{"compound": "F adlayer on the Si-terminated C54 TiSi₂(111) surface", "system": "surface cell area 1.36 nm²", "method": "optB88-vdW//rev-vdW-DF2", "remark": "not checked against measurements", "ΔE_f per adsorbate at 0.7 nm^-2 vs. F₂(g), mean [eV]": -3.90}
{"compound": "an adlayer of NH on Ru(10-15)", "system": "1.35 nm² cell", "method": "r2SCAN+rVV10//rev-vdW-DF2", "remark": "at best metastable in rev-vdW-DF2", "adlayer formation energy per adsorbate at 15.5/nm², with gaseous NH₃ and H₂ as reference states [eV]": 0.19}
{"compound": "H-adsorbed RhSi(011) (MnP-type, Si-terminated, axes b < a < c)", "system": "surface cell area 1.58 nm²", "method": "r2SCAN+rVV10//rev-vdW-DF2", "remark": "not checked against measurements; lies above a mixture of thinner and denser layers in rev-vdW-DF2", "ΔE_f per adsorbate at 2.5 nm^-2 vs. H₂(g), mean [eV]": -0.36, "ΔE_f per adsorbate at 5.1 nm^-2 vs. H₂(g), mean [eV]": -0.37}
{"compound": "CH adsorbate layer on the N termination of ε-TaN(101̄1)", "system": "surface cell area 1.12 nm²", "method": "rev-vdW-DF2", "remark": "not checked against measurements", "adlayer formation energy per adsorbate at 10.7/nm², with gaseous CH₄ and H₂ as reference states [eV]": 1.75}
{"compound": "an adlayer of atomic C on Ni(111)", "system": "0.85 nm² cell", "method": "optB88-vdW//rev-vdW-DF2", "remark": "not checked against measurements; the surface itself rearranges; may be far too high, as forms that rebuild the surface were set aside; the thin slab's top layer has slid", "adlayer formation energy per adsorbate at 13.0/nm², with gaseous CH₄ and H₂ as reference states [eV]": 1.86}
{"compound": "Al(CH₃) on Rh(211)", "system": "surface cell area 1.07 nm²", "method": "r2SCAN+rVV10//rev-vdW-DF2", "remark": "not checked against measurements; the slab's lower magnetic state isn't used", "average formation energy per adsorbate with respect to solid Al, CH₄ gas and H₂ gas, 0.9 adsorbates/nm² [eV]": -2.14, "average formation energy per adsorbate with respect to solid Al, CH₄ gas and H₂ gas, 3.7 adsorbates/nm² [eV]": -2.12, "average formation energy per adsorbate with respect to solid Al, CH₄ gas and H₂ gas, 5.6 adsorbates/nm² [eV]": -1.87, "average formation energy per adsorbate with respect to solid Al, CH₄ gas and H₂ gas, 7.5 adsorbates/nm² [eV]": -1.74, "average formation energy per adsorbate with respect to solid Al, CH₄ gas and H₂ gas, 8.4 adsorbates/nm² [eV]": -1.66, "average formation energy per adsorbate with respect to solid Al, CH₄ gas and H₂ gas, 9.4 adsorbates/nm² [eV]": -1.58}
{"compound": "CHC on Mo(321)", "system": "surface cell area 1.11 nm²", "method": "optB88-vdW//rev-vdW-DF2", "remark": "a forced packing, past saturation", "adlayer formation energy per adsorbate at 11.7/nm², with gaseous CH₄ and H₂ as reference states [eV]": 2.60}
{"compound": "adlayer of CuCp on Al-terminated θ-CuAl2(001)", "system": "surface cell area 1.46 nm²", "method": "RPBE//rev-vdW-DF2", "remark": "not checked against measurements", "average formation energy per adsorbate with respect to solid Cu, CH₄ gas and H₂ gas, 4.8 adsorbates/nm² [eV]": 7.29, "average formation energy per adsorbate with respect to solid Cu, CH₄ gas and H₂ gas, 5.5 adsorbates/nm² [eV]": 7.62}